We ran DFT (PBEsol) on Cd3SnO (Pm-3m, No. 221) (remark: doubtful) and found that its volume is 19.9 Å³ per atom.
When α-N (Pa-3, No. 205) (under +1.5% shear between [001] and [110]) is calculated with r2SCAN+D3(BJ) (remark: doubtful), the hole mass (harmonic mean over directions) is 8.327 m_e.
We ran GW (G0W0@HSE06) on Cu2ZnSiTe2Se2 (Fmm2, No. 42) (pressurized to 8 GPa) and found that its calculated band gap is 1.12 eV.
When CaNiOS (Cmc2_1, No. 36) is calculated with r2SCAN meta-GGA, the volume is 15.7 Å³ per atom.